Computed values

We ran HSE06 + SOC on the ZnxCd1−xSe (x = 0.5)–magnesium selenide heterointerface grown on InP(001) and found that its conduction band lineup (MgSe measured from Zn0.5Cd0.5Se) is 0.932 eV, its valence band lineup (Zn0.5Cd0.5Se measured from MgSe) is 0.841 eV, its computed energy gap of Zn0.5Cd0.5Se is 1.75 eV and its computed energy gap of MgSe is 3.52 eV.
When copper scandium oxide (10-10) on top of AgScO2 (0001) is calculated with r2SCAN+rVV10, the interface separation energy is 0.910 J/m^2, the shortest interatomic distance across the interface is 2.15 Å and the interface dipole barrier is -0.331 eV.
When nickel (001) on hafnium silicate (100) is calculated with r2SCAN+rVV10 (remark: this method failed a lab check: a work of adhesion's change between two substrates), the work of interfacial separation per unit area is 1.33 J/m^2, the work of adhesion (capped at twice the metal surface energy) is 1.33 J/m^2 and the θc is 123 deg.
When an In2Se3-oct/SiH van der Waals heterostructure is calculated with r2SCAN+rVV10 (remark: unreliable, as it has next to no gap), the interfacial binding energy (Eb) is 8.30 meV Å⁻², the interlayer separation is 2.72 Å and the interfacial dipole step ΔV is 0.205 eV.
We ran r2SCAN+rVV10 with HSE06 band edges on P-3m1 ThCu2P2(0001) on P63/mmc YSF(0001) and found that its valence band lineup (ThCu2P2 measured from YSF) is 2.22 eV and its conduction band lineup (ThCu2P2 measured from YSF) is -0.967 eV.
When Fm-3m RbCl(100) on Fm-3m PbTe(100), fit 2 is calculated with r2SCAN+rVV10 with HSE06 band edges, the valence band lineup (RbCl measured from PbTe) is -2.72 eV and the conduction band lineup (RbCl measured from PbTe) is 3.18 eV.
We ran r2SCAN+rVV10 with HSE06 band edges on P4/mmm FePt(001) on P42/mnm MgH2(110), fit 3 (remark: this method failed a lab check: a barrier's change between two metals on one substrate) and found that its Schottky barrier height for electrons is 2.27 eV and its Schottky barrier height for holes is 2.61 eV.
We ran r2SCAN+rVV10 with HSE06 band edges on Na2HgO2 (001) covered by sodium oxide (111) and found that its valence band lineup (Na2O measured from Na2HgO2) is 0.188 eV and its conduction band lineup (Na2O measured from Na2HgO2) is 0.989 eV.
When a platinum (100)/ceria (111) stack is calculated with r2SCAN+rVV10 with HSE06 band edges (remark: this method failed a lab check: a barrier's change between two metals on one substrate), the Schottky barrier height for electrons is 0.785 eV and the Schottky barrier height for holes is 2.69 eV.
When ThTa3Ni2 in P6/mmm is calculated with r2SCAN, the crystal density is 13.02 g/cc, the energy above the convex hull of competing phases is 312 meV per atom, the atomization energy per atom is 6.47 eV per atom and the electronic DOS g(EF) is 1.08 per eV per atom.
We ran r2SCAN+rVV10 on Fm-3m KBr(110) on F-43m SiGe(110) and found that its interface separation energy is 0.369 J/m^2, its shortest interatomic distance across the interface is 2.45 Å and its interface dipole barrier is -2.82 eV.
When aluminum (100) on top of neodymium metaborate (10-1) is calculated with r2SCAN+rVV10, the shortest interatomic distance across the interface is 2.55 Å and the interface dipole barrier is 0.482 eV.
We ran r2SCAN+rVV10 on Pnma Mg2SiO4(010) on P41212 SiO2(001) and found that its shortest interatomic distance across the interface is 1.62 Å.
When a (210)-oriented Zr2W3Si surface in #212 is calculated with r2SCAN, the surface energy per unit area is 2.66 J/m^2.
We ran r2SCAN+rVV10 on InGaP2 (112) [zincblende (110)] on top of zinc fluoride (100) and found that its interface separation energy is 0.889 J/m^2, its shortest interatomic distance across the interface is 1.90 Å and its interface dipole barrier is -1.06 eV.
When WC on CdSe(10-10) is calculated with r2SCAN, the energy per unit interface area is 2.28 J/m^2.
When tantalum ditelluride (20-1) on top of lithium bromide (100) is calculated with r2SCAN+rVV10, the shortest interatomic distance across the interface is 3.70 Å and the interface dipole barrier is 0.0836 eV.
When I4/mmm NbPd3(001) on Pm-3m SrTiO3(100) is calculated with r2SCAN+rVV10 (remark: this method failed a lab check: work of separation), the interface separation energy is 2.56 J/m^2.
When a zirconium disulfide/palladium disulfide van der Waals heterostructure is calculated with HSE06 with r2SCAN's spin-orbit shift, the computed energy gap of PdS2 is 2.21 eV and the computed energy gap of ZrS2 is 1.98 eV.
When sodium chloride (100) on top of potassium bismuth sulfide (10-11) is calculated with r2SCAN+rVV10, the interface separation energy is 0.218 J/m^2, the shortest interatomic distance across the interface is 2.99 Å and the interface dipole barrier is -0.175 eV.
When AuSn (10-10) on top of barium stannate (100), lattice match 3 is calculated with r2SCAN+rVV10, the shortest interatomic distance across the interface is 2.19 Å and the interface dipole barrier is 0.344 eV.
When AlIr on amorphous ZrO2 is calculated with r2SCAN (remark: a learned potential made the glass), the vacuum work function of the electrode cleaved from the insulator is 4.29 eV and the rigid work of separation is 2.89 J/m^2.
We ran r2SCAN on Co3Si6H in #164 and found that its first-step copper uptake by weight of starting material is 220.2 %.
We ran r2SCAN+rVV10 on cesium peroxide (013) on top of rubidium hydride (100) and found that its interface separation energy is 0.0909 J/m^2, its shortest interatomic distance across the interface is 3.56 Å and its interface dipole barrier is 0.0433 eV.